First-principles data

According to HSE, an H interstitial near where Al2SiO5 meets the (0001) face of GaN (2.4 Å into the GaN from interface 2, the N face, (000-1), of GaN against Al2SiO5, bonded to 1 Ga + 1 N at charge +1, bonded to 2 Ga at charge -1) (remark: one site in one model; a metastable level; this method missed its lab check) has a vertical level above valence band of GaN (charge 0 to -1) of 3.02 eV, a relaxation energy after the vertical transition (charge 0 to -1) of 1.14 eV, a vertical level above valence band of GaN (charge -1 to 0) of 0.99 eV, a relaxation energy after the vertical transition (charge -1 to 0) of 0.89 eV and a mass-weighted displacement ΔQ between the charge states (0/-1) of 2.3 amu^½ Å.